First-principles data

r2SCAN+rVV10 predicts that a substitutional Ga impurity at the Sb site (6-fold site) in kagome KV3Sb5 (1 of 15 replaced) has a density of electronic states g(E) within roughly 0.4 eV on either side of the Fermi level of 0.523 states/eV per atom. r²SCAN gives a neutral Au monovacancy (site 1 of 3) in Ba2Au4Zn3Ga (#115) (cell size N_atoms = 30) a density of electronic states g(E) within roughly 0.4 eV on either side of the Fermi level of 0.468 states/eV per atom. MS1 gives a neutral W monovacancy (site 1 of 2) in NbW2MoS8 (#25) (cell size N_atoms = 24) a density of electronic states g(E) within roughly 0.4 eV on either side of the Fermi level of 0.527 states/eV per atom. PBEsol gives a substitutional Al impurity at the Zn site in PtAu2Zn (#99) (x_Al = 12.5%) a density of electronic states g(E) within roughly 0.4 eV on either side of the Fermi level of 0.309 states/eV per atom. PBEsol predicts that HfTiMnRu (#216) has a density of electronic states g(E) within roughly 0.4 eV on either side of the Fermi level of 0.853 states/eV per atom, a spin polarisation in the vicinity of the Fermi level of -22.67 %, a largest on-site spin moment of 0.429 Bohr magnetons, a MAE (positive for easy axis) of 0.000 meV per atom, a volumetric magnetocrystalline anisotropy K_mc (positive for easy axis, negative for easy plane) of 0.000 MJ/m³ and an orbital contribution to the magnetic moment of the most magnetic element of 0.015 Bohr magnetons. N12 predicts that Fe2O3 (#167) has a density of electronic states g(E) within roughly 0.4 eV on either side of the Fermi level of 0.776 states/eV per atom, a spin polarisation in the vicinity of the Fermi level of -88.52 % and a largest on-site spin moment of 0.909 Bohr magnetons. Experiment gives it an ordered moment of 5 μB (α, corundum, for Fe, approximate, neutron diffraction). rMS-RPBEl predicts that a substitutional Ta impurity at the Ca site in CaMgLa2 (#123) (1 of 8 replaced) has a density of electronic states g(E) within roughly 0.4 eV on either side of the Fermi level of 1.224 states/eV per atom. r²SCAN predicts that a neutral Ag monovacancy (site 4 of 4) in Ag9In2Ga (#123) (cell size N_atoms = 24) (remark: doubtful) has a density of electronic states g(E) within roughly 0.4 eV on either side of the Fermi level of 0.332 states/eV per atom.